Formula; System; Method; Remark; Result
amorphous Ga-Zn mixed oxide with a molar Ga-to-Zn ratio of 2:1; O atom (bonded to 1 Ga and 2 Zn at 1.82 to 2.10 Å), defect-free, melt-quenched sample 5; r2SCAN; "such values missed their lab check; a learned potential made the glass; the sign means little, as η is near 1"; "NQCC C_Q for ¹⁷O -4.92 MHz; quadrupolar asymmetry 0.96"
amorphous In-Ga oxide (In:Ga = 2:1); "O atom (bonded to 1 In and 2 Ga; 2.71 Å from the defect) at an O vacancy holding one H (charge -1; as H on metal; the missing O was bonded to 1 In and 2 Ga; nearest metals Ga at 1.7 Å, Ga at 1.9 Å, In at 1.9 Å, In at 3.2 Å and In at 3.3 Å)"; r2SCAN; "such values missed their lab check; a learned potential made the glass; it may ionize in a larger cell; metals trap two of the electrons, and in HSE06 such forms are almost never as stable as charge +1"; "NQCC C_Q for ¹⁷O 5.55 MHz; quadrupolar asymmetry 0.58"
amorphous Ga-Zn mixed oxide with a molar Ga-to-Zn ratio of 1:2; "O atom (bonded to 1 Ga and 2 Zn; 2.83 Å from the defect) at interstitial H (charge +1; as a hydroxyl; nearest metals Ga at 2.4 Å, Zn at 2.4 Å, Zn at 2.5 Å, Zn at 2.9 Å and Zn at 3.0 Å)"; HSE06 on r2SCAN geometries; "such values missed their lab check; a learned potential made the glass; includes a lasting rearrangement of the glass"; NQCC C_Q for ¹⁷O 3.42 MHz
amorphous phase of In-Ga-Zn-O with 2:3:1 cation stoichiometry; "O atom (bonded to 2 In and 2 Ga; 3.03 Å from the defect) at interstitial H (charge +1; as a hydroxyl; nearest metals Ga at 2.4 Å, Ga at 2.7 Å, Ga at 2.7 Å, Ga at 3.4 Å and In at 3.5 Å)"; HSE06 on r2SCAN geometries; "such values missed their lab check; a learned potential made the glass"; NQCC C_Q for ¹⁷O -3.89 MHz
amorphous phase of In-Ga-Zn-O with 1:4:1 cation stoichiometry; "O atom (bonded to 2 In and 1 Ga; 2.41 Å from the defect) at interstitial H (charge -1; as a hydroxyl; nearest metals Ga at 2.4 Å, Ga at 2.4 Å, Ga at 2.5 Å, In at 2.6 Å and Ga at 2.8 Å)"; r2SCAN; "such values missed their lab check; a learned potential made the glass; metals trap two of the electrons, and in HSE06 such forms are almost never as stable as charge +1; includes a lasting rearrangement of the glass"; "NQCC C_Q for ¹⁷O 5.15 MHz; quadrupolar asymmetry 0.28"
amorphous Ga-Zn mixed oxide with a molar Ga-to-Zn ratio of 1:1; "O atom (bonded to 1 Ga and 3 Zn; 3.41 Å from the defect) at interstitial H (charge -1; as H on metal; nearest metals Zn at 1.7 Å, Zn at 1.7 Å, Zn at 3.2 Å, Ga at 3.3 Å and Ga at 3.3 Å)"; r2SCAN; "such values missed their lab check; a learned potential made the glass; usually not the lowest form at this charge"; "NQCC C_Q for ¹⁷O -2.72 MHz; quadrupolar asymmetry 0.76"
amorphous In-Ga mixed oxide with a molar In-to-Ga ratio of 1:2; "O atom (bonded to 1 In and 2 Ga; 3.52 Å from the defect) at interstitial H (charge -1; as H on metal; nearest metals Ga at 1.5 Å, Ga at 2.5 Å, Ga at 3.0 Å, Ga at 3.1 Å and Ga at 3.3 Å)"; LAK on r2SCAN geometries; "such values missed their lab check; a learned potential made the glass; usually not the lowest form at this charge"; NQCC C_Q for ¹⁷O 6.13 MHz
amorphous phase of In-Ga-Zn-O with 2:1:3 cation stoichiometry; O atom (bonded to 2 In, 1 Ga and 1 Zn at 1.95 to 2.49 Å), defect-free, melt-quenched sample 3; r2SCAN; "such values missed their lab check; a learned potential made the glass; the sign means little, as η is near 1"; "NQCC C_Q for ¹⁷O 2.95 MHz; quadrupolar asymmetry 0.93"
amorphous In-Zn mixed oxide with a molar In-to-Zn ratio of 2:1; "O atom (bonded to 4 Zn; 2.41 Å from the defect) at interstitial H (charge -1; as a hydroxyl; nearest metals Zn at 2.5 Å, In at 2.5 Å, Zn at 2.5 Å, In at 2.9 Å and Zn at 3.1 Å)"; LAK on r2SCAN geometries; "such values missed their lab check; a learned potential made the glass; it may ionize in a larger cell; metals trap two of the electrons, and in HSE06 such forms are almost never as stable as charge +1"; NQCC C_Q for ¹⁷O 2.43 MHz
amorphous phase of In-Ga-Zn-O with 3:2:1 cation stoichiometry; "O atom (bonded to 2 In and 1 Ga; 3.58 Å from the defect) at an O vacancy (charge +2; the missing O was bonded to 1 In and 2 Ga; nearest metals Ga at 1.7 Å, In at 2.4 Å, Ga at 2.9 Å, Ga at 3.0 Å and In at 3.4 Å)"; r2SCAN; "such values missed their lab check; a learned potential made the glass; includes a lasting rearrangement of the glass"; "NQCC C_Q for ¹⁷O 5.95 MHz; quadrupolar asymmetry 0.26"
amorphous phase of In-Ga-Zn-O with 1:2:1 cation stoichiometry; "O atom (bonded to 2 In, 1 Ga and 1 Zn; to 1 In, 1 Ga and 1 Zn without the defect; 2.70 Å from the defect) at interstitial H (charge -1; as H on metal; nearest metals Zn at 1.6 Å, Ga at 1.8 Å, Ga at 2.6 Å, Ga at 3.2 Å and In at 3.2 Å)"; HSE06 on r2SCAN geometries; "such values missed their lab check; a learned potential made the glass; usually not the lowest form at this charge; includes a lasting rearrangement of the glass"; NQCC C_Q for ¹⁷O 6.65 MHz
amorphous In-Ga oxide (In:Ga = 3:1); "O atom (bonded to 4 In; 3.38 Å from the defect) at an O vacancy holding one H (charge +1; as H on metal; the missing O was bonded to 3 In and 1 Ga; nearest metals Ga at 1.8 Å, In at 2.2 Å, In at 2.3 Å, In at 2.8 Å and Ga at 3.4 Å)"; r2SCAN; "such values missed their lab check; a learned potential made the glass"; "NQCC C_Q for ¹⁷O -2.37 MHz; quadrupolar asymmetry 0.72"